First-principles data

Task: estimate the HSE result for H4MnO2Cl2 [C2/m, No. 12] (remark: not the ground state).
Answer: calculated largest spacing between adjacent energy levels near the Fermi level 5.059 eV, calculated gap between the highest occupied and lowest unoccupied levels 5.059 eV and highest spin moment of any atom 4.593 Bohr magnetons

Task: estimate the r²SCAN result for W substituting for Hf in Hf2GaSb3 [P-4m2] (25% W).
Answer: average DOS within approximately ±0.4 eV of the Fermi level 0.346 states/eV per atom

Q: What does PBE+D3(BJ) give for Nb2O3Se [P3m1, No. 156]?
A: The average DOS within approximately ±0.4 eV of the Fermi level is 0.696 states/eV per atom.

Q: What does r²SCAN give for a neutral O interstitial in Ti5Al2C3 [R-3m] (40-atom cell)?
A: The average DOS within approximately ±0.4 eV of the Fermi level is 0.304 states/eV per atom.